When holmium oxytelluride (Ho2O2Te) (I4/mmm, #139) is calculated with r2SCAN, on the structure from r2SCAN, the r2SCAN electronic dielectric constant ε_∞ is 6.36.